DFT results

[r²SCANh] MnBiNbO5 in P1, Cd substituting for Bi, 1 in 4: calculated maximum gap around the Fermi energy = 2.034 eV, calculated highest occupied to lowest unoccupied eigenvalue gap = 2.034 eV, total magnetic moment per cell = 1 μ_B, largest local spin magnetic moment μ_spin = 4.362 μ_B
[PET-OMAD-S (machine-learned potential)] MgTaRuIr in F-43m: Hill-averaged shear modulus G_H = 112.1 GPa, VRH-averaged elastic modulus E = 287.2 GPa, c11 = 343.2 GPa, c12 = 156.9 GPa, c44 = 126.8 GPa, polycrystalline Poisson's ratio ν (Hill average) = 0.281
[PBEsol] YScFe2CGe2 in Cm, (010) surface, 5.8 Å film: magnetic moment = 0.14 μ_B/atom
[optPBE-vdW] tetragonal Pt-Cu compound Pt₂Cu₃ in No. 84 (remark: doubtful: it includes the strain energy of another functional's geometry): heat of formation = -0.09 eV atom⁻¹
[PBEsol+SOC] full-Heusler Rh₂NiSn (110) surface, thickness t = 4.3 Å: WF = 4.75 eV
[MACE-MPA-0 (machine-learned potential)] trigonal Ga₃Al₂BAs₆ in No. 156, neutral point defect Va_As (site 2 of 6), pure-element reservoirs, 48-atom supercell: E_f = 3.10 eV
[r2SCAN] trigonal Ba₂SrFe₂PbO₉ in No. 164 (remark: doubtful: the cell and its end members may not have kept one structure): formation energy referenced to the P-3m1 phases of Ba₃Fe₂PbO₉ and Sr₃Fe₂PbO₉ = -1.658 meV atom⁻¹
[PBEsol] C54 RuAl₂ (010) surface, thickness t = 6.0 Å: WF = 4.79 eV
[r2SCAN] tetragonal Ta-V-Sn compound Ta₃V₄Sn in No. 123, neutral point defect Va_Sn, 32-site supercell: density of states N(E) averaged over approximately E_F ± 0.4 eV = 1.170 states/eV per atom
[PBEsol] Mg5In in R32, (10-10) surface, 4.7 Å film: E_surf = 0.80 J/m2
[PBEsol] tetragonal niobium palladium antimonide (Nb₂Pd₉Sb) in No. 123, neutral point defect Va_Pd (site 2 of 4), 24-site supercell: density of states N(E) averaged over approximately E_F ± 0.4 eV = 0.717 states/eV per atom
[PBEsol] tetragonal erbium palladium silicide (ErPd₂Si₂) in No. 139, point defect Ca_Er, 1 in every 5 substituted: unit-cell edge length a = 4.114 Å, cell length c = 9.881 Å, mean distance between the dopant and its 16 nearest neighbours = 3.180 Å, per-atom volume change ΔV/V_0 = 0.513 %
[HSE06] tetragonal rubidium silver bismuth chloride (Rb₂AgBiCl₆) in No. 87, (100) slab, thickness t = 7.3 Å: IP = 7.19 eV
[r2SCAN] monoclinic Ba₂Bi₂O₂Te₃ (010) surface in No. 12, thickness t = 4.3 Å: average nearest-neighbor distance = 2.436 Å, z_max − z_min of the slab's atomic positions = 2.329 Å, minimum interatomic distance = 2.103 Å
[r2SCAN] trigonal Ta₂NbSiC₄ in No. 156: heat of formation = -0.08 eV atom⁻¹
[BEEF-vdW] tetragonal Co-Pt compound CoPt₃ (100) surface in No. 139, thickness t = 3.8 Å: density of states N(E) averaged over approximately E_F ± 0.2 eV = 1.553 states/eV per atom, spin polarisation near the Fermi level = -49.94 %, largest local spin magnetic moment μ_spin = 2.117 μ_B
[HSE06] tetragonal Nb-Ir-Zn compound Nb₃Ir₄Zn (110) surface in No. 123, thickness t = 10.1 Å (remark: doubtful: it includes the strain energy of another functional's geometry): E_surf = 2.75 J/m2
[LDA] Au-Cu compound Au₅Cu₄, slab model of the (001) surface, t ≈ 7 Å, outermost Au atoms replaced with Li: WF = 3.20 eV
[r2SCAN] tetragonal neptunium arsenide (NpAs₂) in No. 129, (100) slab, thickness t = 5.9 Å: calculated energy gap = 0.00 eV
[PBEsol] cubic Fe-Sn compound Fe₃Sn in No. 225, point defect Zn_Fe (next to 4 Fe and 4 Sn), 4.17% Zn substitution: density of states N(E) averaged over approximately E_F ± 0.4 eV = 0.852 states/eV per atom, spin polarisation near the Fermi level = -37.10 %, total magnetic moment per cell = 48.77 μ_B, largest local spin magnetic moment μ_spin = 2.571 μ_B
[HISS] rhombohedral potassium sodium tin chloride (KNaSn₂Cl₆) in No. 146: calculated maximum gap around the Fermi energy = 4.434 eV, calculated highest occupied to lowest unoccupied eigenvalue gap = 4.434 eV
[BEEF-vdW] monoclinic indium zirconium fluoride (In₂ZrF₆) in No. 12, (010) slab, thickness t = 3.9 Å (remark: doubtful: it includes the strain energy of another functional's geometry): E_surf = 0.20 J/m2
[HSE06] hexagonal tin zinc sulfide (SnZnS₂) in No. 186, 2D sheet, 1 monolayer: calculated minimum direct band gap = 1.888 eV
[HSE06+D3(BJ)] monoclinic HfTeSe₄ in No. 12, neutral point defect Va_Se (next to 2 Hf and 1 Te), 36-site supercell: calculated maximum gap around the Fermi energy = 1.114 eV, calculated highest occupied to lowest unoccupied eigenvalue gap = 1.114 eV